Computed values

crystal	space group	system	method	magnetic moment per atom [μB/atom]
Ni2HfMnO6	R3	on the lattice of Ni2HfTiO6	DFT-PBE	0.00
InVS₂Se₂	Cm	+2.25% strain along [001], no Poisson relaxation	DFT (LDA)	0.32